Computed values

vdW-DF2 predicts that TaF5 adsorbed on bare TiN(100) (coverage 0.86 per nm², intact) has a length of the shortest adsorbate-to-surface Ta-N bond of 2.06 Å.

r2SCAN gives an O atom (bonded to 1 In and 2 Ga at 1.86 to 2.09 Å) in InGaZnO4 (amorphous, low density, 4.75 g/cm³) (undefected host, quenched structure no. 8) (remark: such values missed their lab check; a learned potential made the glass) a ¹⁷O NMR quadrupolar coupling parameter C_Q of 5.19 MHz and a quadrupole asymmetry parameter η of 0.35.

HSE06 gives amorphous indium gallium zinc oxide with In:Ga:Zn = 2:1:2 (remark: a learned potential made the glass) an In contribution to the valence band maximum of 2 %, a Ga contribution to the valence band maximum of 1 %, a Zn contribution to the valence band maximum of 13 % and an O contribution to the valence band maximum of 85 %.

G₀W₀@r²SCAN + r²SCAN relaxation energies predicts that a Zn_i center in Si2ON2 in Cmc21 (remark: a lower state may be missing; an unsure finite-size correction; the host's gap may be too narrow; not converged with the cell's size; not checked against measurements) has a (2+/+) charge transition level above the VBM of 3.58 eV.

r2SCAN predicts that an O atom (bonded to 1 In, 1 Ga and 1 Zn; to 2 In and 1 Zn without the defect; 3.74 Å from the defect) at an O vacancy holding two H (charge +2; as one H on metal and a hydroxyl; the missing O was bonded to 1 In and 3 Zn; nearest metals In at 2.0 Å, Zn at 2.1 Å, Zn at 2.3 Å, Zn at 2.8 Å and Zn at 3.1 Å) in a-InGaZnO (In:Ga:Zn = 3:1:1) (remark: not checked against measurements; a learned potential made the glass; without the cell's charged background, about 0.2 eV higher per unit of positive charge; with the core hole its sign may differ) has an initial-state O 1s core-level shift (CLS) from the mean O binding energy in the defect-free film of 0.40 eV and an initial-state O 1s core-level binding energy shift relative to the same atom in the defect-free structure of 0.65 eV.

rev-vdW-DF2 gives atomic I adsorbed on Si-terminated TaSi2(10-12) precovered with 6.5 I per nm² (1.53 nm² cell) (remark: the search may have missed a lower arrangement of the layer) a d(I_ads–Si_surf), shortest of 2.54 Å and a d(I_ads–Ta_surf), shortest of 2.92 Å.

HISS gives a Pb_Hf center in monoclinic HfO2 (overall spin moment 1 μB when the defect charge is -1, 0 μB when it is -2) (remark: one charge is never the lowest (negative U); the host also self-traps holes; such values missed their lab check) a luminescence band width at 0 K for capture of a hole by the defect with charge -2 of 0.58 eV.

harmonic transition-state theory on RPBE//rev-vdW-DF2 predicts that the reaction SiH2SiH2* → 2 SiH2* on Mo(111) (remark: the barrier may be too low, as DFT didn't follow the whole path; the saddle is mainly another motion than the bond's breaking) has a log10(kf/s⁻¹) at 200 °C of 6.5, a log10(kf/s⁻¹) at 300 °C of 7.7, a log10(kf/s⁻¹) at 400 °C of 8.6 and a log10(k_rev/s⁻¹) at 300 °C, per site at unit coverages of -3.5.